When the reaction [C4H9S]* + Hf(NMe2)4 → NMe2* + [C4H9S]Hf(NMe2)3 (Hf(NMe2)4 = tetrakis(dimethylamido)hafnium) at a full inhibitor layer of butanethiol (bound by BuSH + OH* → C4H9S* + H2O; 5.2 per nm²) on amorphous InGaZnO4 with 6.9 OH per nm² (1.16 nm² cell) is calculated with optB88-vdW//r2SCAN+rVV10 (remark: not checked against measurements; one patch of a glass that a learned potential made; the separated products may be too high; the slab has a lower form), the reaction energy (from the separated reactants to the separated products) is 1.10 eV. We ran HSE06 on P incorporated on the S sublattice in 3R-MoS₂ (on the 3a site with 3 Mo neighbours at a mean 2.40 Å, with the pure elements as reservoirs) (remark: not checked against measurements) and found that its formation energy with Fermi level in mid gap is 1.12 eV, its most stable charge with Fermi level in mid gap is -1 e, its formation energy with Fermi level at valence band top (charge 0) is 1.69 eV and its formation energy with Fermi level at valence band top (charge -1) is 1.79 eV. We ran rev-vdW-DF2 on an ordered monolayer of the thiol C12H10S (R-SH → RS* + ½ H2, R = biphenyl-4-yl) on bare Cu(111) (4.55 molecules per nm², 2 per cell) (remark: this kind of calculation missed its lab check; without the metal adatoms that real thiolates bind; such tilts were far too large) and found that its mean tilt of the tails from the surface normal is 19 degrees. When the fcc Rh(111) / 1 atomic plane of hcp Ru(0001) / fcc Rh(111) junction (listed from the bottom up, strained by up to 0.4%, close-packed rows parallel, the two leads twinned) is calculated with RPBE (remark: the same calculation in r2SCAN missed its lab check; an idealized interface), the work of adhesion (between the Ru and the upper Rh) is 4.35 J/m². When a freestanding (001)-oriented Hf₀.₅Zr₀.₅O₂ thin film 8 cation layers thick, cut from the ferroelectric orthorhombic Pca2_1 phase (polar axis c, Hf and Zr in alternate planes, 1×2 cell, with 1 × (O²⁻ added on the positive face and O²⁻ taken off on the negative face) per 53 Å² cell) is calculated with r2SCAN+rVV10 (remark: not checked against measurements), the mean bond length in cation layer 7 (counted from the polarization's positive face) is 2.131 Å and the mean bond length in cation layer 8 (counted from the polarization's positive face) is 2.074 Å. When the reaction Hhfac → hfac* + H* (by O-H scission, opening one of the surface's Si-O bonds; Hhfac = hexafluoroacetylacetone (enol)) on methylated amorphous SiO2 (a model of SiOCH), with 2.8 Si-CH3 and 1.4 OH per nm² (1.45 nm² cell) is calculated with r2SCAN+rVV10 (remark: this method missed its lab check on barriers; one patch of a glass that a learned potential made; the slab may have a lower form), the activation barrier (from the adsorbed state) is 1.70 eV and the transition-state energy (relative to the separated reactants) is 0.83 eV. When a missing Si atom neighboring an O interstitial defect in 4H-SiC in P6₃mc (4H polytype, charge -1, spin 1/2, on the hexagonal site of Si, about Cs symmetry, nucleus: C with 4 Si at 1.87 to 1.89 Å, 2.87 Å from the atom with the most spin, mean of 2 alike) is calculated with HSE06, the isotropic ¹³C hyperfine coupling a is 20.4 MHz, the axial ¹³C hyperfine coupling b (A∥ = a + 2b) is 3.34 MHz, the net spin on the atom (in its Voronoi cell) is 0.033 electrons, the net s spin on the atom (in its PAW sphere) is 0.004 electrons and the net p spin on the atom (in its PAW sphere) is 0.016 electrons. When planar-constrained hexagonal h-Al₀.₇₅Sc₀.₂₅N with 16.7% of the cations replaced by La (clamped to the wurtzite phase's (0001) plane at +3% biaxial strain, one quasi-random Al28Sc12La8N48 cell) is calculated with r2SCAN+rVV10 (remark: not checked against measurements), the lattice constant a is 3.465 Å and the lattice constant c is 4.685 Å. When the dissociation of adsorbed CH₂CHC(O)CHCHCCH into adsorbed CHCHC(O)CHCHCCH and H on Mo(110) is calculated with optB88-vdW//rev-vdW-DF2 (remark: not checked against measurements), the reaction energy (each species adsorbed separately) is -0.57 eV. When the gas-phase dissociative ionization e⁻ + ReO3Me → ReO3 + CH3⁺ + 2 e⁻ is calculated with PBE0-D3(BJ)//ωB97X-D3(BJ) (remark: not checked against measurements), the thermochemical threshold energy at 0 K is 13.47 eV. When gaseous PtCl(CO)2 (name: dicarbonylchloroplatinum) is calculated with binary-encounter-Bethe (BEB) theory on Hartree-Fock orbitals with an ωB97M-V threshold (remark: not checked against measurements; Hartree-Fock's electronic state may differ from DFT's), the peak total electron-impact ionization cross section is 13.2 Å² and the electron energy at the peak of the ionization cross section is 84 eV. When R3m-structured InGaZnO₄ with 7.7×10²⁰ Hf atoms per cubic centimeter in place of 6.25% of its Zn atoms (crystal with Ga and Zn in separate layers, periodic array of neutral dopants, at the undoped r2SCAN lattice, no spin-orbit coupling) is calculated with LAK on r2SCAN geometries (remark: not checked against measurements), the dopant scattering potential for electrons (rms matrix element times cell volume, between states 0.60 Å⁻¹ apart and 1.09 eV from the band edge) is 20 eV Å³. When the etch step (*Si)GeH2F + H2O(g) → *SiH + GeH2F(OH)(g) (H2O breaking the last Ge-Si back bond) on Si(111), with one H on each top Si atom (1.15 nm² cell) is calculated with r2SCAN+rVV10 (remark: its k-points omit Γ, so the gap may be too wide), the lowest unoccupied level of the slab (after the step, with any gaseous product gone, relative to vacuum) is -3.62 eV. We ran a collision-limit estimate on ωB97M-V//PBE0-D3(BJ) on the gas-phase reaction VEt4 → VEt3 + Et (remark: not checked against measurements) and found that its log10 of an upper bound on the high-pressure rate constant in s⁻¹ (200 °C) is -0.7, its log10 of an upper bound on the high-pressure rate constant in s⁻¹ (300 °C) is 2.9 and its log10 of an upper bound on the high-pressure rate constant in s⁻¹ (400 °C) is 5.4. We ran r2SCAN+rVV10 on a free-standing (101) film of 8 cation layers cut from polar orthorhombic (Pca21) HfO2 (polar axis c, 1×2 cell, with 3 × (F⁻ added on the positive face and O replaced by F on the negative face) per 73 Å² cell) (remark: not checked against measurements) and found that its spacing between cation layers 7 and 8 (counted from the polarization's positive face) is 1.726 Å. When C_i at the Σ5 (310)[001] STGB of CsCl-type NiAl (one solute atom per 0.78 nm²) is calculated with r2SCAN (remark: not checked against measurements; the host has moments that may be an artifact), the Rice-Wang change in the work of separation per solute atom (negative if embrittling) (solute at its most stable site on either fracture surface) is -0.57 eV, the change in the work of separation per area (solute at its most stable site on either fracture surface) is -0.12 J/m² and the free-surface segregation energy from an interstitial site in bulk NiAl (negative if bound) (solute at its most stable site on either fracture surface) is -2.57 eV. We ran LDA on polar orthorhombic (Pca21) HfO2 with Ba on 3.12% of the cation sites and compensating vacancies on 1.56% of the O sites (clamped to the polar phase's (111) plane at -3% biaxial strain, in its own lowest orientation, one quasi-random Hf31BaO63 cell) (remark: not checked against measurements) and found that its energy relative to the polar Pca21 film is 0.0 meV per formula unit. When an O atom (bonded to C, and to Ru of the surface; one of 3 alike) of intact adsorbed tricarbonyl(1,3-cyclohexadiene)ruthenium on pristine RuAl(110) (coverage 1.00 per nm²) is calculated with RPBE ΔSCF on r2SCAN+rVV10 geometries (remark: not checked against measurements), the core-level O 1s binding-energy shift (relative to O bonded to C in gaseous Ru(chd)(CO)3, after adding the adsorbate-free surface's work function) is -3.47 eV. When the reaction Si-H* + RuO4 → Si-(RuO4·H)* on Si-H/NH-terminated β-Si₃N₄(0001) (6.0 and 6.0 nm⁻², respectively) (1.50 nm² cell) is calculated with r2SCAN+rVV10, the H-O distance at the transition state (a bond that the reaction forms) is 1.56 Å, the O-Si distance at the transition state (a bond that the reaction forms) is 2.59 Å, the Si-H distance at the transition state (a bond that the reaction breaks) is 1.58 Å, the lower bound on the transition state's imaginary frequency is 330 cm-1 and the zero-point correction to the transition-state energy (relative to the separated reactants) is -0.05 eV. We ran r2SCAN+rVV10 on bis(acetylacetonato)dioxomolybdenum adsorbed on hydroxylated monoclinic ZrO2(-111), with 4.5 bridging OH per nm² (1.33 nm² cell) (remark: not checked against measurements; includes a rearrangement of the surface) and found that its molecular adsorption energy (negative if bound) is -2.19 eV. When the reaction N2H4* → NH2NH* + H* on Ir(111) precovered with 7.8 NH per nm² (1.03 nm² cell) is calculated with rev-vdW-DF2 (remark: this method missed its lab check on clean surfaces' barriers; any barrier to entering the layer is left out), the energy of the transition state relative to the gas-phase reactant is 0.12 eV. We ran ωB97M-V//ωB97X-D3(BJ) on the gas-phase dissociation InH2(OSiMe3)⁺ → InH(OSiMe3) + H⁺ (remark: not checked against measurements) and found that its dissociation energy at 0 K is 7.78 eV. We ran HSE06 on Hf incorporated on the Sn sublattice in rutile SnO₂ (in its lowest form at each charge) (remark: not checked against measurements) and found that its lowest principal value of the elastic dipole (positive if it expands the crystal) (charge 0) is 1.8 eV, its middle principal value of the elastic dipole (positive if it expands the crystal) (charge 0) is 3.0 eV and its highest principal value of the elastic dipole (positive if it expands the crystal) (charge 0) is 3.1 eV. We ran HSE06 on the F-for-O substitution in amorphous In-Zn oxide with 1 In to every 5 Zn (at an O site originally bonded to Zn at 2.02 Å, Zn at 2.04 Å, Zn at 2.05 Å, In at 2.30 Å) (remark: a learned potential made the glass; not checked against measurements; one site in one model) and found that its reaction energy of filling the O vacancy (negative if favourable) (from ½F2, charge 0 when empty and +1 when filled, Fermi level at the conduction band minimum) is -4.75 eV and its reaction energy of filling the O vacancy (negative if favourable) (from ½F2, charge +2 when empty and +1 when filled, Fermi level at the conduction band minimum) is -4.57 eV.